Within r²SCAN, P substitution for Si at the Σ11 (113)[1-10] symmetric tilt GB in fluorite NiSi<sub>2</sub> (one solute atom per 0.72 nm²) (remark: not checked against measurements) is found to have a segregation energy from a substitutional site in bulk NiSi2 (negative if bound) (most stable site) of -0.69 eV. Within scalar-relativistic r²SCAN, an isolated pair of neutral Tl and Bi atoms (lowest electronic state found, the interaction energy over the bare nuclei's repulsion) (remark: not checked against measurements; lacks spin-orbit coupling, which matters here) is found to have a screening function (2 Å apart) of 0.000109, a screening function (2.2 Å apart) of 3.72e-05, a screening function (2.4 Å apart) of -6.35e-06 and a screening function (2.6 Å apart) of -2.76e-05. A platinum interstitial (Pt<sub>i</sub>) in gallium nitride was studied in r²SCAN, where its distance from the Pt atom to its nearest neighbour, N (charge +4) equals 2.07 Å, its distance from the Pt atom to its nearest neighbour, N (charge +2) equals 1.81 Å, its distance from the Pt atom to its nearest neighbour, N (charge +1) equals 1.91 Å and its distance from the Pt atom to its nearest neighbour, N (charge 0) equals 1.98 Å. Within transition-state theory on r²SCAN+rVV10, the reaction [C4H10O2Si]H* + MoO2Cl2 → [C4H10O2Si]MoO2Cl* + HCl at a full inhibitor layer of butyltrihydroxysilane (bound by Si(nBu)(OH)3 + H* → SiC4H11O2* + H2O; 2.8 per nm²), less one molecule per cell, on OH-terminated amorphous SiO<sub>2</sub> (4.1 OH nm⁻²) (1.45 nm² cell, gas at 10 Pa) (remark: not checked against measurements; an unconfirmed saddle; one patch of a glass that a learned potential made; the slab has a lower form; with estimated vibrations) is found to have a log10 of the prefactor of the reaction from the adsorbed state in s⁻¹ (400 °C) of 13.4 and a log10 of the rate constant of the reaction from the adsorbed state in s⁻¹ (400 °C) of 7.9. SiH<sub>2</sub>I<sub>2</sub>* dissociation to SiHI<sub>2</sub>* + H* over Si-terminated HfSi(210) (lattice constants b < c < a) was studied in RPBE//rev-vdW-DF2 (remark: it probably has a faster way to split), where its activation barrier from the adsorbed reactant equals 0.18 eV and its energy of the transition state relative to the gas-phase reactant equals -0.75 eV. a-InGaZnO (In:Ga:Zn = 2:1:3) with one O atom replaced by F (at an O site originally bonded to In at 2.15 Å, In at 2.18 Å, In at 2.22 Å, In at 2.28 Å, Fermi level at the conduction band minimum, against ½F2 and ½O2) was studied in HSE06 (relaxed in HSE06) (remark: a learned potential made the glass; not checked against measurements; one site in one model), where its formation energy (charge +1) equals -1.38 eV. Interstitial Fe in monoclinic HfO2 in P21/c (charge -1, spin 1/2, about C1 symmetry, nucleus: Fe with 4 O at 1.95 to 2.20 Å and 5 Hf at 2.55 to 2.74 Å, part of the defect and with the most spin) was studied in PBEsol on HSE06 geometries, where its net spin on the atom (in its Voronoi cell) equals 1.177 electrons. Within B2GP-PLYP-D3(BJ)//ωB97X-D3(BJ), the gas-phase dissociative electron attachment e⁻ + W(vinyl)Cl5 → WCl5 + C2H3⁻ (remark: not checked against measurements) is found to have a thermochemical threshold energy at 0 K of 1.02 eV. N on O's site next to Zn on Ga's site in InGaZnO4 in P2/m (Ga and Zn ordered in rows, charge +1, spin 1/2, on the O site with 2 Ga and 2 Zn at a mean 1.99 Å, about Cs symmetry, nucleus: O with 1 Ga at 1.88 Å and 3 Zn at 1.96 to 2.20 Å, 3.25 Å from the atom with the most spin, mean of 2 alike) was studied in r²SCAN on HSE06 geometries (remark: this charge is never the stable one), where its quadrupole coupling eQVzz/h of ¹⁷O equals 2.74 MHz and its net spin on the atom (in its Voronoi cell) equals 0.011 electrons. N in place of one Ru atom 2.3 Å below the Ru(10-11) surface (N relaxes off the site) was studied in rev-vdW-DF2 (remark: this method missed its lab check on pure metals), where its substitution energy (N taken from gaseous NH3 minus 3/2 H2, Ru returned to solid Ru) equals 3.63 eV and its segregation energy (from the like site 4.4 Å deep, negative if this site is favored) equals -0.44 eV. Within r²SCAN+rVV10, one Bi atom on free-standing monolayer 1T-SnS2 with one S vacancy in the upper face (remark: this method missed its lab check) is found to have a binding energy (at its deepest site, against the free atom, positive if bound) of 2.25 eV, an energy relative to bulk Bi (at its deepest site) of 0.30 eV and an energy relative to an adatom on the pristine sheet (at its deepest site) of -1.51 eV. the reactant complex (RC) of the protolysis CuCl(g) + CH<sub>3</sub>OH(g) → Cu(CH<sub>3</sub>O)(g) + HCl(g) (singlet) was studied in ωB97X-D3(BJ), where its entropy at 298 K and 1 bar relative to the separated reactants equals -129.6 J/(mol K) and its total Hirshfeld charge on the first reactant's atoms equals -0.21 e. Within LAK on r²SCAN geometries, a Zn atom (bonded to 5 O at 1.93 to 2.47 Å) in a-Ga-Zn-O (cation ratio Ga:Zn = 5:1) (defect-free, quenched sample 1) (remark: such values missed their lab check; a learned potential made the glass) is found to have a quadrupole coupling C_Q of ⁶⁷Zn of 17.3 MHz. The ligand transfer O* + BBr3 → O-BBr2* + Br*, which hands Br to a top Al atom (originally bonded to 3 O) on bare α-Al2O3(0001) (1.37 nm² cell) was studied in r²SCAN+rVV10, where its length of the new Br-Al bond in the product equals 2.29 Å and its length of the new B-O bond in the product equals 1.38 Å. Within PBE0-D3(BJ), the gas-phase reaction NiCl2(tmeda) → NiCl2 + tmeda (tmeda: tetramethylethylenediamine) is found to have a Ni-N distance to the leaving ligand in the reactant of 2.087 Å, a total Wiberg-Mayer bond order to the leaving ligand of 0.55, a Bader charge on the leaving ligand in the reactant of 0.27 e and an electronic dissociation energy to unrelaxed fragments of 301 kJ/mol. Within B2GP-PLYP-D3(BJ)//ωB97X-D3(BJ), the loss of H⁻ from ZnHI on gas-phase electron attachment to leave neutral ZnI (remark: not checked against measurements) is found to have a thermochemical threshold energy at 0 K of 2.62 eV.